First-principles data

- monoclinic HK3O11S3 (space group No. 14): DFT (r2SCAN) nearest neighbours (H–O) 1.01 Å, nearest neighbours (S–O) 1.45 Å, nearest neighbours (K–O) 2.68 Å
- SrY2PtO5 (space group P4/mbm): DFT (r2SCAN) nearest neighbours (Pt–O) 1.99 Å, nearest neighbours (Y–O) 2.20 Å, nearest neighbours (Sr–O) 2.91 Å
- monoclinic La2MgY2 (space group No. 12): DFT (r2SCAN) nearest neighbours (Y–Mg) 3.31 Å, nearest neighbours (La–Mg) 3.51 Å
- cubic Ni20P6Sc3 (space group No. 225): DFT (r2SCAN) nearest neighbours (Ni–P) 2.16 Å, nearest neighbours (Sc–Ni) 2.58 Å
- monoclinic CaCeNa2Te4 (space group No. 10): r2SCAN+rVV10 nearest neighbours (Ce–Te) 3.05 Å, nearest neighbours (Ca–Te) 3.15 Å, nearest neighbours (Na–Te) 3.17 Å
- monoclinic Na2NiO4Pt (space group No. 10): r2SCAN+U nearest neighbours (Pt–O) 2.04 Å, nearest neighbours (Ni–O) 2.09 Å, nearest neighbours (Na–O) 2.33 Å
- orthorhombic Al4Pd2Y5 (space group No. 55): DFT (r2SCAN) nearest neighbours (Pd–Al) 2.79 Å, nearest neighbours (Y–Pd) 2.84 Å, nearest neighbours (Y–Al) 3.15 Å
- orthorhombic Bi2Rh2VY (space group No. 31): DFT (r2SCAN) nearest neighbours (V–Rh) 2.34 Å, nearest neighbours (Rh–Bi) 2.64 Å, nearest neighbours (Y–Rh) 2.87 Å
- Ag6ZnGa8 (space group R-3): DFT (r2SCAN) nearest neighbours (Ga–Ga) 2.63 Å, nearest neighbours (Ag–Ga) 2.64 Å, nearest neighbours (Ag–Zn) 2.79 Å
- Sr2CaOsO6 (space group P21/c): DFT (r2SCAN) nearest neighbours (Os–O) 1.91 Å, nearest neighbours (Ca–O) 2.26 Å, nearest neighbours (Sr–O) 2.52 Å
- Tl5GaS4 (space group Pmmn): r2SCAN+rVV10 nearest neighbours (Ga–S) 2.27 Å, nearest neighbours (Tl–S) 2.83 Å
- La2Au (space group Cmc21): DFT (r2SCAN) nearest neighbours (La–Au) 3.09 Å
- rhombohedral BaF6Se (space group No. 166): DFT (r2SCAN) nearest neighbours (Se–F) 1.93 Å, nearest neighbours (Ba–F) 2.98 Å
- W18O49 (space group P2/m): r2SCAN+U nearest neighbours (W–O) 1.78 Å
- orthorhombic AlLa3Si2 (space group No. 62): DFT (r2SCAN) nearest neighbours (Al–Si) 2.52 Å, nearest neighbours (La–Al) 3.14 Å, nearest neighbours (La–Si) 3.14 Å
- rhombohedral Ag9CaSn2 (space group No. 166): DFT (r2SCAN) nearest neighbours (Ag–Ag) 2.76 Å, nearest neighbours (Ag–Sn) 3.22 Å, nearest neighbours (Ca–Ag) 3.23 Å
- orthorhombic Ag3Ba2Zn (space group No. 69): DFT (r2SCAN) nearest neighbours (Ag–Zn) 2.67 Å, nearest neighbours (Ba–Ag) 3.52 Å
- triclinic Cl4TcTl (space group No. 2): r2SCAN+rVV10 nearest neighbours (Tc–Tc) 2.17 Å, nearest neighbours (Tc–Cl) 2.31 Å, nearest neighbours (Tl–Cl) 3.12 Å
- rhombohedral HfLaN2 (space group No. 166): DFT (r2SCAN) nearest neighbours (Hf–N) 2.26 Å, nearest neighbours (La–N) 2.62 Å
- CeCr2Si2C (space group P4/mmm): DFT (r2SCAN) nearest neighbours (Cr–C) 1.99 Å, nearest neighbours (Si–Si) 2.38 Å, nearest neighbours (Ce–C) 2.70 Å
- monoclinic O6PdRhSr2 (space group No. 12): DFT (r2SCAN) nearest neighbours (Rh–O) 1.88 Å, nearest neighbours (Pd–O) 1.98 Å, nearest neighbours (Sr–O) 2.46 Å
- monoclinic HLi3O4S (space group No. 11): r2SCAN+rVV10 nearest neighbours (H–O) 0.96 Å, nearest neighbours (S–O) 1.53 Å, nearest neighbours (Li–O) 1.84 Å
- KMnSb (space group P4/nmm): r2SCAN+rVV10 nearest neighbours (Mn–Sb) 2.79 Å, nearest neighbours (K–Sb) 3.51 Å
- Ni2AuSn (space group Pmmn): DFT (r2SCAN) nearest neighbours (Ni–Sn) 2.62 Å, nearest neighbours (Ni–Au) 2.64 Å